r2SCAN+U gives HfTi7Si8O28 in C2, #5 (remark: the magnetic order is undecided) a total magnetic moment per atom of 0.0 Bohr magnetons per atom.

derived from HSE06, and from the study of doping limits (r2SCAN+rVV10, against HSE06's band edges) predicts that AgZnGaTe3 in Cm, #8 has an energy span from the hole-doping limit to the electron-doping limit of 0.73 eV.

DFT-PBEsol predicts that HfNbB3 in Cmcm, #63 has a bulk modulus of 270 GPa.

r2SCAN+U gives Bi7Cu16MnO32 in C2 a shear modulus of elasticity of 48 GPa and an elastic modulus of 128 GPa.